Task: estimate the PBE result for Y₂GeSiO₇ [Cm] (+1% biaxial strain parallel to (010), zero out-of-plane strain).
Answer: strain energy 2.358 meV per atom and mean in-plane normal stress in the tension-positive convention 3.002 GPa

Task: estimate the MACE-MPA-0 (machine-learned potential) result for ordered Zr₀.₂₅Hf₀.₇₅O₂ [Cmmm].
Answer: shear modulus (VRH average) 98.80 GPa, VRH-averaged elastic modulus E 255.6 GPa, VRH Poisson's ratio 0.293, polycrystalline longitudinal sound velocity 6.456 km/s, polycrystalline transverse sound velocity 3.492 km/s and θD^el 494.9 K